Formula	Symmetry	System	Functional	Remark	Result
clean m-HfO2(-111)	-	etch step *HfBr + HBr(g) → *HfBr-Br + H (on 1 O), where Br is shared with Hf (HBr splitting its H-Br bond; once the site has reacted with 1 HBr), 1.31 nm^2 surface supercell	RPBE//r2SCAN+rVV10	not checked against measurements	adsorption energy before reaction (negative if bound) -0.18 eV
Si-I	-	iron interstitial defect paired with substitutional gold, lowest-energy configuration for each charge state	HSE06	the spin is unsure	transition level above the valence band top at a hydrostatic volume change of -1.5% (0/-1) 0.814 eV; transition level above the valence band top at a hydrostatic volume change of +1.5% (0/-1) 0.797 eV; transition level above the valence band top at -2% biaxial strain in the (001) plane in the most favourable orientation (0/-1) 0.817 eV; transition level above the valence band top at +2% biaxial strain in the (001) plane in the most favourable orientation (0/-1) 0.779 eV; transition level above the valence band top at -1% strain under uniaxial stress along [110] in the most favourable orientation (0/-1) 0.773 eV; transition level above the valence band top at +1% strain under uniaxial stress along [110] in the most favourable orientation (0/-1) 0.810 eV
O interstitial near the amorphous ZrO2/amorphous Al2O3 interface	-	4.3 Å from interface 1 on the a-ZrO2 side, q = +2: 1 O + 2 Zr neighbours, q = -2: 3 Zr neighbours	HSE06	one site in one model; shallow levels aren't counted; includes a wider rearrangement of the stack; the defect moves or rebonds away from this site; its depth differs with its charge	stable charge with the Fermi level at the VBM of amorphous ZrO2 2 e; stable charge with the Fermi level at the CBM of amorphous ZrO2 -2 e
reaction AlI3* → AlI2* + I* on Al-terminated θ-CuAl2(001) precovered with 2.2 acac per nm²	-	1.83 nm² cell, acac: acetylacetonate	harmonic transition-state theory on rev-vdW-DF2	this method missed its lab check on clean surfaces' barriers; the layer has a lower arrangement that the search missed; the surface itself rearranges; the layer rearranges into a higher form than its reference, and a lower one may exist; may be too fast, as any rise to the separated fragments isn't counted	log10 of the reaction probability per collision from the gas (300 °C, if the layer doesn't block it) 0.0
α-cristobalite SiO2(101) with 4.9 single silanols per nm²	-	band of the O-H stretch of hydrogen-bonded OH bonded to La and Si (the lower in wavenumber of 2 such; one mode per cell) at the reacting site before the step La-O-H* + Hf(NMe2)4 → La-O-Hf(NMe2)3* + HNMe2 (earlier: LaCp3 binds at O-H and loses Cp as CpH, then H2O replaces the grafted group's Cp with OH, releasing CpH (twice)), 1.6 nm² cell	rev-vdW-DF2	other bonds also changed, which the equation doesn't show	mean length of the stretching bonds 1.018 Å
interstitial-type O defect near the interface of an orthorhombic Hf0.5Zr0.5O2(100) layer on non-crystalline SiO2	-	0.2 Å into the orthorhombic Hf0.5Zr0.5O2 from interface 1, bonded to 1 Hf + 2 Zr at charge +1, bonded to 1 Hf + 2 Zr at charge -2	HSE06	one site in one model; the defect moves or rebonds away from this site; this method missed its lab check	transition level above valence band of orthorhombic Hf0.5Zr0.5O2 (+1/0) 1.80 eV; transition level below conduction band of orthorhombic Hf0.5Zr0.5O2 (+1/0) 3.76 eV; transition level above valence band of amorphous SiO2 (+1/0) 2.41 eV; transition level below conduction band of amorphous SiO2 (+1/0) 5.06 eV; transition level above valence band of orthorhombic Hf0.5Zr0.5O2 (0/-2) 1.98 eV; transition level below conduction band of orthorhombic Hf0.5Zr0.5O2 (0/-2) 3.59 eV
reaction H2* → 2 H* on Ru(10-15) precovered with 1.8 chd per nm²	-	1.69 nm² cell, chd: 1,3-cyclohexadiene	RPBE//rev-vdW-DF2	not checked against measurements; an adsorbed state may be short-lived; it may split as it lands	reaction energy (each species adsorbed separately) -0.65 eV
4H-SiC	P63mc, no. 186	magnesium substituting for silicon paired with chlorine substituting for carbon, 4H polytype, charge 0, spin 1/2, on the hexagonal site of C and the quasi-cubic site of Si, about C1 symmetry, nucleus: C with 4 Si at 1.83 to 1.90 Å, 1.83 Å from the atom with the most spin, the lower in isotropic coupling's size of 2 such	r2SCAN on HSE06 geometries	-	net spin on the atom (in its Voronoi cell) 0.028 electrons
HfZrO4	Pc	Sc on Hf's site next to Si on Hf's site, polar orthorhombic phase, Hf and Zr in alternate (001) planes, charge -1	r2SCAN	-	Bader charge of O (one atom 1.4 Å from the defect's centre) -1.49 e; Bader charge of O (one atom 1.5 Å from the defect's centre) -1.29 e; Bader charge of O (one atom 2.3 Å from the defect's centre) -1.47 e; Bader charge of O (one atom 2.4 Å from the defect's centre) -1.36 e; Bader charge of O (one atom 2.6 Å from the defect's centre) -1.51 e; Bader charge of O (one atom 2.8 Å from the defect's centre) -1.33 e
beta-MoSi2	P6222, no. 180	gold interstitial defect, using elemental reference phases for the atomic chemical potentials	rev-vdW-DF2 with HSE06 band edges	an unsure finite-size correction; a lower state may be missing; not checked against measurements	formation energy with Fermi level in mid gap 6.81 eV; most stable charge with Fermi level in mid gap 1 e
clean RuO2(110)	-	ordered monolayer of the alcohol C12H26O (R-OH → RO* + H*, R = dodecyl, H* on a surface anion), 3.4 × 10¹⁴ molecules/cm², 2 per cell	BEEF-vdW on rev-vdW-DF2 geometries	not checked against measurements; r2SCAN+rVV10's magnetism here may be an artefact	work function of the uncoated surface 5.79 eV
layered hexagonal ZnS doped with 41.7 cat% Mg, held flat	-	zero pressure, one Zn28Mg20S48 SQS	r2SCAN+rVV10	not checked against measurements	lattice constant a 4.087 Å; lattice constant c 5.523 Å
edge Si-H bond cleavage of Si(OH)-H by NH2O⁻ in water, on a ten-atom Si cage terminated with H like a (100) face (silicon cluster model)	-	explicit solvation by 3 further H2O, 1 mol dm⁻³ etchant, by an associative mechanism	PBE0-D3(BJ)/SMD//B3LYP-D4	this method missed its lab check; the change with temperature is unreliable	log10 of the Eyring rate per bond in s⁻¹ (80 °C, 1 mol/L of etchant) 4.6
diamond-cubic Ge	Fd-3m, no. 227	monovacancy paired with substitutional indium, total magnetization (μB): 0 for q = -1, 1 for q = -2	HISS	it has rearranged away from the named sites; the spin is unsure	mass-weighted displacement ΔQ between the charge states (-1/-2) 0.78 amu^½ Å; largest displacement of an atom between the charge states (-1/-2) 0.03 Å
RhSi	Pnma, no. 62	vacancy-mediated migration of zirconium, replacing rhodium, paired with a rhodium vacancy, b the shortest and c the longest axis	r2SCAN	not checked against measurements; an upper bound; activation energies built on it missed their lab check	migration barrier (along [010]) 2.72 eV; upper bound on the migration barrier (within the (001) plane) 2.93 eV; upper bound on the migration barrier (in all three dimensions) 3.71 eV; top of the highest hop in which the guest moves (above the lowest guest-vacancy pair) 1.02 eV
Ga at the coincidence boundary between Mo (001) and TiN (001)	-	most stable solute position, Γ = 1/0.79 atoms/nm², 8:9 interface supercell, twisted by 45°, TiN lattice strained -0.7% and -0.7%	r2SCAN	an idealized interface, with no sites tried inside the TiN	shortest Ga-Mo distance from the solute 2.64 Å; shortest Ga-Ti distance from the solute 2.65 Å; shortest Ga-N distance from the solute 3.46 Å; Bader charge of the Ga solute -0.65 e; Voronoi volume of the Ga solute 15.4 Å³
the gas-phase ligand exchange Al(CH3)2Cl + Si(CH3)3(N(CH3)2) → Al(N(CH3)2)(CH3)Cl + Si(CH3)4	-	-	CCSD(T)//ωB97X-D3(BJ)	not checked against measurements	reaction enthalpy at 298 K -38.2 kJ/mol
ZnTe	F-43m, no. 216	hydrogen interstitial defect paired with phosphorus substituting for tellurium, lowest-energy configuration for each charge state	DD-r2SCAN	the pair may not be bound; not checked against measurements	transition level above valence band (0/-2) 1.97 eV; pressure coefficient of the transition level's height above the valence band (0/-2) -26 meV/GPa; pressure coefficient of the transition level's depth below the conduction band (0/-2) 132 meV/GPa
HfSiO4	I41/amd, no. 141	boron substituting for silicon paired with boron substituting for silicon, charge -1, spin 1/2, about C1 symmetry, nucleus: B with 4 O at 1.50 to 1.51 Å, part of the defect, 3.53 Å from the atom with the most spin	r2SCAN on HSE06 geometries	this charge is never the stable one	quadrupole coupling eQVzz/h of ¹¹B -0.20 MHz; net spin on the atom (in its Voronoi cell) -0.001 electrons
splitting of Hf(CH3O)(CH3)* into Hf(CH3)* + CH3O* on the mixed hafnium/nitrogen-terminated HfN(100) surface	-	-	rev-vdW-DF2	this method missed its lab check	activation barrier from the adsorbed reactant 1.66 eV
MoF6 on the Si-terminated (110) surface of Mo3Si precovered with 7.4 Cl/nm²	-	cell cross-section 1.35 nm^2	RPBE//rev-vdW-DF2	the same calculation in rev-vdW-DF2 missed its lab check on clean surfaces; the layer rearranges into a higher form than its reference, and a lower one may exist	adsorption energy (negative if bound) 0.45 eV; change in adsorption energy from the clean surface (positive if weaker) 1.71 eV
V_Ga near the SiO2/GaN(1-100) interface	-	in GaN, 1.5 Å from interface 2, bonded to 4 N atoms	HSE06	one site in one model; the defect moves or rebonds away from this site	net spin moment (charge state +3) 0.00 μB; shortest distance across the vacancy, N-N (charge state +3) 1.11 Å
originally adsorbate-free diamond(100) with rows of non-buckled dimers in 2×1 order, with 15.8 Cl nm⁻² added by adsorption	-	removal of one surface atom as CCl4(g), 1.01 nm^2 surface supercell	r2SCAN+rVV10	not checked against measurements; a rebuilt layer, which a real surface needn't reach; an upper bound; r2SCAN+rVV10's magnetism here may be an artefact	removal energy (at the easiest site found, with any ligands taken from the surface) 5.42 eV
amorphous GeSe2	-	reaction Ge-Se + H2O → Ge-OH + H-Se of one molecule with one Ge-Se bond, mean over 3 typical bonds	rev-vdW-DF2 on r2SCAN+rVV10 geometries	barely checked against measurements; a learned potential made the glass; probably about 0.2 eV too low, to judge by coupled cluster on molecules; at some sites a higher saddle may lie on the way	transition-state energy (relative to the free gas and the empty glass) 0.92 eV; activation barrier (from the molecule's lowest state beside the bond) 1.30 eV